DFT results

[rev-vdW-DF2] AlH(CH3)2 adsorbed on Al-terminated Al3Ta(110) precovered with 17.9 Ta per nm², 1.4 nm² cell (remark: this method missed its lab check on clean surfaces; it may split as it lands): adsorbate binding energy (negative = attractive) = -3.61 eV, adsorption energy penalty vs. the clean surface (positive = weaker binding) = -1.91 eV
[r²SCAN+rVV10] SiMe2(NMe2)2 adsorbed on bare GaAs(110), coverage 0.74 × 10¹⁴ cm⁻², molecular state (remark: this method missed its lab check): electronic adsorption energy ΔE_ads, exothermic negative = -1.12 eV